{"compound": "clean GaAs(111)A-2×2", "system": "reaction AsH2C(CH3)3(g) → AsHC(CH3)3* + H* (dissociative adsorption; AsHC(CH3)3 goes to the Ga atom and H to the As atom) at two bonded surface atoms (bare Ga and bare As), 1.66 nm² cell", "method": "transition-state theory on r2SCAN+rVV10", "remark": "this method missed its lab check on barriers", "base-10 logarithm of the rate constant (s⁻¹) at 400 °C, with the adsorbed state as the initial state": 4.8, "base-10 logarithm of the rate constant (s⁻¹) at 550 °C, with the adsorbed state as the initial state": 6.3, "base-10 logarithm of the rate constant (s⁻¹) at 700 °C, with the adsorbed state as the initial state": 7.3}